First-principles data

We ran hybrid DFT (HSE06) on the Cu interstitial in alpha-quartz SiO2 (charge 0, spin 1/2, about C2 symmetry, nucleus: O with 2 Si at 1.63 to 1.64 Å and 1 Cu at 2.15 Å, 2.15 Å from the atom with the most spin, mean of 2 alike) (remark: this charge is never the stable one) and found that its p-projected spin magnetization within the atom's PAW sphere is 0.007 electrons. When Mg on Si's site next to a vacancy of N in beta-Si3N4 (P63/m) (charge 0, spin 1/2, on the N site with 3 Si at a mean 1.73 Å, about Cs symmetry, nucleus: N with 3 Si at 1.69 to 1.76 Å, 3.76 Å from the atom with the most spin, mean of 2 alike) is calculated with hybrid DFT (HSE06) (remark: this charge is never the stable one), the p-projected spin magnetization within the atom's PAW sphere is 0.019 electrons. We ran hybrid DFT (HSE06) on the H interstitial in θ-Al2O3 (C2/m, no. 12) (charge 0, spin 1/2, about Cs symmetry, nucleus: O with 3 Al at 1.76 to 1.83 Å, 2.46 Å from the atom with the most spin) (remark: this charge is never the stable one) and found that its p-projected spin magnetization within the atom's PAW sphere is 0.031 electrons. We ran hybrid DFT (HSE06) on substitutional Mg on the Zn site next to antisite Zn on the Ga sublattice in InGaZnO4 (P2/m, no. 10) (Ga and Zn ordered in rows, charge 0, spin 1/2, about C1 symmetry, nucleus: O with 1 Mg at 2.00 Å and 3 In at 2.17 to 2.18 Å, 2.85 Å from the atom with the most spin) and found that its p-projected spin magnetization within the atom's PAW sphere is 0.025 electrons. When Al on Hf's site next to N on O's site in monoclinic HfO2 (P21/c) (charge +1, spin 1/2, on the O site with 3 Hf at a mean 2.08 Å, about C1 symmetry, nucleus: O with 1 N at 1.37 Å and 2 Hf at 2.06 to 2.18 Å, 1.37 Å from the atom with the most spin) is calculated with hybrid DFT (HSE06) (remark: this charge is never the stable one), the p-projected spin magnetization within the atom's PAW sphere is 0.125 electrons.